{"compound": "Ta4Ir5Zn", "space_group": "P4/mmm, No. 123", "system": "neutral Ir_Ta center (site 2 of 2), 40-atom supercell", "method": "r²SCAN", "density of states within about 0.4 eV of the Fermi energy [states/eV per atom]": 0.645}